Simulation summary

crystal, symmetry, theory, result
InF, "P4/nmm, No. 129", r2SCAN+rVV10, mean Bader atomic volume of indium 23.6 Å³; mean Bader atomic volume of fluorine 13.3 Å³
Mg6Rh5Ir, "Immm, No. 71", r²SCAN, mean Bader atomic volume of magnesium 5.1 Å³; mean Bader atomic volume of rhodium 23.9 Å³; mean Bader atomic volume of iridium 27.0 Å³
La11Rh4Ga9, Cmmm, r²SCAN, mean Bader atomic volume of lanthanum 23.6 Å³; mean Bader atomic volume of rhodium 23.4 Å³; mean Bader atomic volume of gallium 27.1 Å³
BaRh2In2, "Fddd, No. 70", r²SCAN, mean Bader atomic volume of barium 27.5 Å³; mean Bader atomic volume of rhodium 24.7 Å³; mean Bader atomic volume of indium 23.5 Å³
SrCaSn, "P4/nmm, No. 129", r²SCAN, mean Bader atomic volume of strontium 25.3 Å³; mean Bader atomic volume of calcium 16.7 Å³; mean Bader atomic volume of tin 66.4 Å³
Sc4Fe2Ga5, P2/m, r²SCAN, mean Bader atomic volume of scandium 11.6 Å³; mean Bader atomic volume of iron 17.8 Å³; mean Bader atomic volume of gallium 22.2 Å³
trirutile Ta2VO6, -, r2SCAN+U, mean Bader atomic volume of tantalum 9.0 Å³; mean Bader atomic volume of vanadium 9.7 Å³; mean Bader atomic volume of oxygen 12.8 Å³
CsBi, "P21/c, No. 14", r2SCAN+rVV10, mean Bader atomic volume of cesium 43.0 Å³; mean Bader atomic volume of bismuth 53.4 Å³